Q: What does HSE06 hybrid DFT give for W on Hf's site next to a vacancy of Hf in monoclinic HfO2 (P21/c) (charge -3, spin 1/2, about C1 symmetry, nucleus: W with 7 O at 1.81 to 2.31 Å, part of the defect and with the most spin) (remark: transition-metal guests' couplings missed their lab check; much of the isotropic part may be the PAW potential's error; the PAW potential made test molecules' isotropic parts too large; the orbital term is left out, and may be large; the isotropic part lacks core polarization; in a test radical the isotropic part was over 25% off the all-electron value)?
A: The tungsten-183 principal hyperfine parameter of least magnitude is -138 MHz, the tungsten-183 principal hyperfine parameter (middle by magnitude) is -160 MHz and the ¹⁸³W hyperfine coupling A_zz (principal component with the largest absolute value) is -250 MHz.